Computed values

hexagonal GaN, Ru substitutional on Ga, charge +2, spin 1/2, about Cs symmetry, nucleus: Ru with 4 N at 1.88 to 1.93 Å, part of the defect and with the most spin by r2SCAN on HSE06 geometries (remark: transition-metal guests' couplings missed their lab check; the orbital term is left out, and may be large) -> isotropic hyperfine coupling constant a_iso for ruthenium-101 47.8 MHz, axial HFC constant b for Ru-101 (A_parallel = a + 2b) -25.9 MHz